Computed values

V in Im-3m, -0.5% biaxial strain in the (001) plane / GGA-PBE / resistivity times mean free path, ρλ (in the basal plane) 3.470 10⁻¹⁶ Ω m² / resistivity times mean free path, ρλ (along c) 3.505 10⁻¹⁶ Ω m² / energy relative to the unstrained cell 0.455 meV/atom / mean in-plane stress, positive in tension -1.159 GPa
RuTaAl₂ in I4/mmm, on the lattice of TiTaAl2 / GGA-PBEsol / resistivity times mean free path, ρλ (in the basal plane) 7.706 10⁻¹⁶ Ω m² / resistivity times mean free path, ρλ (along c) 7.080 10⁻¹⁶ Ω m²
Os in P63/mmc, +1.6% biaxial strain in the (0001) plane / GGA-PBE / resistivity times mean free path, ρλ (in the basal plane) 6.779 10⁻¹⁶ Ω m² / resistivity times mean free path, ρλ (along c) 4.456 10⁻¹⁶ Ω m² / energy relative to the unstrained cell 19.71 meV/atom / mean in-plane stress, positive in tension 12.80 GPa
WNb₂CN₂ in P-6m2 / GGA-PBEsol / resistivity times mean free path, ρλ (in the basal plane) 17.32 10⁻¹⁶ Ω m² / resistivity times mean free path, ρλ (along c) 140.1 10⁻¹⁶ Ω m² / Poisson's ratio (Hill average) 0.246 / longitudinal speed of sound in a polycrystal 7.587 km/s / transverse speed of sound in a polycrystal 4.401 km/s / elastic Debye temperature 661.5 K
hexagonal close-packed Mg, -1.5% biaxial strain in the (0001) plane / GGA-PBEsol / resistivity times mean free path, ρλ (in the basal plane) 10.03 10⁻¹⁶ Ω m² / resistivity times mean free path, ρλ (along c) 8.501 10⁻¹⁶ Ω m² / energy relative to the unstrained cell 0.946 meV/atom / mean in-plane stress, positive in tension -0.592 GPa
Cu, +1.6% biaxial strain in the (001) plane / GGA-PBEsol / resistivity times mean free path, ρλ (in the basal plane) 6.537 10⁻¹⁶ Ω m² / resistivity times mean free path, ρλ (along c) 6.634 10⁻¹⁶ Ω m² / mean in-plane stress, positive in tension 1.648 GPa
WC-type MoP, +0.8% uniaxial strain along [0001] / GGA-PBEsol / resistivity times mean free path, ρλ (in the basal plane) 12.43 10⁻¹⁶ Ω m² / resistivity times mean free path, ρλ (along c) 8.958 10⁻¹⁶ Ω m² / energy relative to the unstrained cell 1.175 meV/atom / uniaxial stress, positive in tension 3.244 GPa
ε-HfH2 in I4/mmm, -1.6% biaxial strain in the (001) plane / LDA / resistivity times mean free path, ρλ (in the basal plane) 17.41 10⁻¹⁶ Ω m² / resistivity times mean free path, ρλ (along c) 16.23 10⁻¹⁶ Ω m² / energy relative to the unstrained cell 2.926 meV/atom / mean in-plane stress, positive in tension -3.074 GPa
TaTiC₂ in P-4m2, on the lattice of TaSiC2 / GGA-PBEsol / resistivity times mean free path, ρλ (in the basal plane) 11.21 10⁻¹⁶ Ω m² / resistivity times mean free path, ρλ (along c) 13.54 10⁻¹⁶ Ω m²
TaMoN in P3m1, on the lattice of HfMoN / r²SCAN / resistivity times mean free path, ρλ (in the basal plane) 7.829 10⁻¹⁶ Ω m² / resistivity times mean free path, ρλ (along c) 6.567 10⁻¹⁶ Ω m²
Ti₂PtAl in I4/mmm / GGA-PBEsol / resistivity times mean free path, ρλ (in the basal plane) 5.702 10⁻¹⁶ Ω m² / resistivity times mean free path, ρλ (along c) 12.70 10⁻¹⁶ Ω m²
AlB2-type TaB₂ in P6/mmm / r²SCAN / resistivity times mean free path, ρλ (in the basal plane) 5.807 10⁻¹⁶ Ω m² / resistivity times mean free path, ρλ (along c) 5.431 10⁻¹⁶ Ω m²